Computed values

anatase TiO2 (I41/amd) with F on 1.56% of the O sites (9.1×10²⁰ cm⁻³) (periodic array of neutral dopants, at the undoped r2SCAN lattice, no spin-orbit coupling) was studied in r2SCAN meta-GGA (remark: the same calculation in HSE06 missed its lab check), where its height of the Fermi level above the valence band top equals 2.933 eV, its m*e,opt equals 0.901 m₀ and its intraband plasma frequency equals 1.18 eV.
interstitial Nb in amorphous Si3N4 (defect charge +2, energetically preferred site of each cell, arithmetic mean over cells) was studied in r2SCAN meta-GGA (remark: a learned potential made the glass; the guest binds to a flaw of the glass in some cells), where its q_Bader(Nb) equals 1.88 e and its net magnetic moment (spin) equals 1 Bohr magnetons.